First-principles data

crystal & symmetry & system & functional & remark & result \\
\hline
Cr2NbSe6 & - & neutral point defect V_Se (next to 2 Cr and 1 Nb) in a sheet, supercell size: 27 atoms & DFT (PBEsol) & - & out-of-plane distance between the outermost atoms 3.346 Å; average outward relaxation of the first-neighbor shell around the defect 0.211 Å; largest displacement of a host atom 0.332 Å \\
InMgNSc2 & P4/mmm, #123 & neutral point defect H_i, supercell size: 30 atoms & DFT (LDA) & - & DOS near E_F (about ±0.4 eV) 0.273 states/eV per atom \\
CdCu2S2Se2Si & Fmm2, #42 & point defect Sb_Se, site fraction 1/8 & hybrid DFT (HSE06) & - & computed E_LUMO − E_HOMO 0.659 eV; total spin moment m_s of the cell 1 μ_B; largest single-site spin moment (m_max) 0.228 μ_B \\
LuScO3 & P63/mmc & (11-20) surface, 7.0 Å film & hybrid DFT (HSE06) & - & computed minimum direct energy gap 4.269 eV \\
CoW & P6_3/mmc, #194 & point defect Al_Co, site fraction 1/18 & DFT (PBEsol) & - & DOS near E_F (about ±0.4 eV) 0.919 states/eV per atom \\
Mg3Sr4(110) surface & I4/mmm, #139 & 8.6 Å thick & DFT (LDA) & - & surface energy per unit area 0.5 J/m^2 \\
ZrTa4C5 & I4/mmm & neutral Ta vacancy (site 1 of 2), 50-atom cell, from the pure elements & r2SCAN-L & doubtful: it includes the strain energy of another functional's geometry & ΔE_f 3.8 eV \\
Fe5Zn(010) surface & Cmmm, #65 & 11.8 Å thick & MACE-MPA-0 (machine-learned potential) & - & surface energy per unit area 2.5 J/m^2 \\
InGaAl3P5 & P1 & neutral Ga vacancy, 40-atom cell & DFT (r2SCAN) & doubtful: the cells may be in different spin or electronic states, so their differences needn't come from the stated change & average outward relaxation of the first-neighbor shell around the defect -0.135 Å \\
Y3LuS3O4 & Amm2 & - & SCAN & doubtful: it includes the strain energy of another functional's geometry & mixing enthalpy with respect to Amm2 Y4S3O4 and Amm2 Lu4S3O4 -3.409 meV/atom \\
Pb5S4Te & Immm & - & DFT (PBEsol) & - & bulk elastic modulus 55 GPa \\
ordered ZnGe0.5Si0.5As2 & I-42m, #121 & - & DFT (PBEsol) & - & computed E_LUMO − E_HOMO 0.000 eV \\
HfS3Se3Zr2 & R3, #146 & isolated sheet, layer count 3 & r2SCAN+D3(BJ) & doubtful & E_vac − E_CBM 5.3 eV \\
4H-ZnS & P63mc & Pt substituting for Zn (site 1 of 2), 1 in 16 & r2SCAN+rVV10 & doubtful: the moment doesn't fit the electron count, so bands are partly filled on this k-mesh & total spin moment m_s of the cell 1.778 μ_B; largest single-site spin moment (m_max) 0.768 μ_B \\
Mg4Pd5Au & P4/mmm & (110) surface, 6.8 Å film & DFT (r2SCAN) & - & computed energy band gap 0.0 eV \\
MoReSn2S8 & P-6m2 & - & r2SCAN+D3(BJ) & - & DOS near E_F (about ±0.4 eV) 0.224 states/eV per atom \\
alpha-tin monoxide & P4/nmm, #129 & - & rev-vdW-DF2 & - & DOS near E_F (about ±0.4 eV) 0.041 states/eV per atom \\
NOY4 & F222, #22 & - & SevenNet-0 (machine-learned potential) & - & mixing enthalpy with respect to I41/amd Y2O and I41/amd Y2N 24.50 meV/atom \\
In4HgTe3 & P2/c & Bi substituting for Te (site 2 of 3), 1 in 12 & hybrid DFT (HSE06) & doubtful: it includes the strain energy of another functional's geometry & substitutional energy 0.8 eV \\
stannite CZTS & - & point defect Mo_Zn, site fraction 1/5 & DFT (r2SCAN) & doubtful: the moment doesn't fit the electron count, so bands are partly filled on this k-mesh & total spin moment m_s of the cell 1.111 μ_B; largest single-site spin moment (m_max) 0.742 μ_B \\
Al2RhTa & P4/mmm, #123 & - & PET-MAD-S 1.6 (machine-learned potential) & - & bulk elastic modulus 177 GPa \\
Mo5W4 & I4/mmm, #139 & vanadium replacing W, 8.33% V substitution & DFT (r2SCAN) & - & DOS near E_F (about ±0.4 eV) 0.534 states/eV per atom \\
Mo5V3 & Im-3m, #229 & neutral point defect Vac_Mo (next to 2 Mo and 6 V), supercell size: 32 atoms & r2SCAN+SOC & - & DOS near E_F (about ±0.4 eV) 0.764 states/eV per atom \\
AuLa2Ni2 & Cmmm, #65 & - & DFT (LDA) & - & DOS near E_F (about ±0.2 eV) 0.798 states/eV per atom \\
AuCuIn4(101) surface & P4/mmm, #123 & 7.4 Å thick & hybrid DFT (HSE06) & - & workfunction 3.9 eV \\
ordered W0.75Mo0.25STe & Cm, #8 & isolated sheet, 1-layer-thick film & rVV10 & - & ionization potential 5.2 eV \\
MoRhTaTi(110) surface & F-43m, #216 & 8.8 Å thick & hybrid DFT (HSE06) & - & workfunction 4.6 eV \\
BaBiHMg(100) surface & P4/nmm, #129 & 9.4 Å thick & HISS & - & computed minimum direct energy gap 1.787 eV \\
Ga4AlN3P2 & C2 & (100) surface, 7.7 Å film & vdW-DF3-opt2 & doubtful: the cells may differ in a second way, such as a distortion that only some of them made, so their differences needn't come from the stated change & ionization potential 5.6 eV \\
bismuth phosphate & Cmcm, #63 & point defect Se_O (site 2 of 2), 3.12% Se substitution & hybrid DFT (HSE06) & - & mean separation between the doped site and its nearest neighbour (NN) 2.176 Å; ΔV_atom/V_atom 7.039 % \\
BaCaZn(010) surface & C2/m, #12 & 6.7 Å thick & hybrid DFT (HSE06) & - & workfunction 2.4 eV \\
Nb6WIr & Amm2 & Ti substituting for Nb (site 1 of 4), 1 in 24 & DFT (PBEsol) & - & substitutional energy 0.1 eV \\